Ag2CdSiTe4(121) surface (I-4)
functional: r2SCAN
E_surf: 0.35 J/m2

LaPd2Hg3(10-10) surface (P6/mmm)
functional: r2SCAN
E_surf: 0.57 J/m2

Cs4BiSb3(100) surface (P-1)
functional: r2SCAN
E_surf: 0.11 J/m2

Te7S2 (C2), (201) surface
functional: r²SCAN+rVV10
E_surf: 0.24 J/m2

spinel AgIn5S8(311) surface
functional: r²SCAN+rVV10
E_surf: 0.59 J/m2

Pd4BH3(100) surface (Pbam)
functional: r2SCAN
E_surf: 0.83 J/m2

Zr7NbMo(11-23) surface (R3)
functional: r2SCAN
E_surf: 1.77 J/m2

Cd2Ge2As3P (C2), (11-1) surface
functional: r²SCAN+rVV10
E_surf: 0.74 J/m2

TlSn2Br5 (I4/mcm), (001) surface
functional: r2SCAN
E_surf: 0.11 J/m2

Mg2GaSbN4(110) surface (Pmn2_1)
functional: r2SCAN
E_surf: 1.44 J/m2

TlI2 (P21/c), (102) surface
functional: r²SCAN+rVV10
E_surf: 0.21 J/m2

Y3Se2S (Immm), (001) surface
functional: r2SCAN
E_surf: 0.53 J/m2

NaGeTe2 (P2/m), (100) surface
functional: r2SCAN
E_surf: 0.18 J/m2

Sm2Hg2W3O12(SO4) (P1), (011) face
functional: r²SCAN+rVV10
E_surf: 0.53 J/m2

Bi2Hg3O6 (R-3c), (01-15) surface
functional: r²SCAN+rVV10
E_surf: 0.34 J/m2

Nd5Bi3(10-10) surface (P6_3/mcm)
functional: r²SCAN+rVV10
E_surf: 0.98 J/m2

Hg2TlBi2(103) surface (I4/mmm)
functional: r²SCAN+rVV10
remark: perhaps lowered by a distortion
E_surf: 0.37 J/m2

Si6O9N2 (R-3c), (10-11) surface
functional: r²SCAN+rVV10
E_surf: 1.85 J/m2

NaLi3Be2F8(211) surface (Ima2)
functional: r2SCAN
E_surf: 0.35 J/m2

Rb2WO3(TeO3) (R3m), (11-20) surface
functional: r2SCAN
E_surf: 0.18 J/m2

CsGaSb4 (Pnma), (001) surface
functional: r2SCAN
E_surf: 0.41 J/m2

SrMnO3(110) surface (Pm-3m)
functional: r²SCAN+U
E_surf: 1.38 J/m2

Pt2P2HS2Cl(100) surface (Pc)
functional: r2SCAN
E_surf: 0.04 J/m2

Na7Au9S8(010) surface (C2)
functional: PBEsol
remark: perhaps lowered by a distortion
E_surf: 0.39 J/m2

La2GaGe2(111) surface (C2/m)
functional: r2SCAN
E_surf: 0.96 J/m2

BeSiS3(110) surface (Pmna)
functional: r2SCAN
remark: perhaps lowered by a distortion
E_surf: 0.32 J/m2

Zr6WRe2(001) surface (Cmcm)
functional: r2SCAN
E_surf: 1.91 J/m2

InSBr(20-1) surface (P2_1/c)
functional: r2SCAN
E_surf: 0.13 J/m2

Ca16Si14BAsN32(011) surface (P2)
functional: r2SCAN
remark: may be polar
E_surf: 1.69 J/m2

ordered In0.2Al0.8As(100) surface (P2_1)
functional: r²SCAN+rVV10
E_surf: 0.84 J/m2

WOBr4(120) surface (I4)
functional: r2SCAN
E_surf: 0.05 J/m2

ScNb4Te4(310) surface (I4/m)
functional: r²SCAN+rVV10
E_surf: 0.98 J/m2